DFT results

DFT (PBEsol) run on RuAl6 (Cmcm, no. 63), cobalt substitutional on ruthenium (Co_Ru), 1 in 4 finished: substitutional energy = 0.85 eV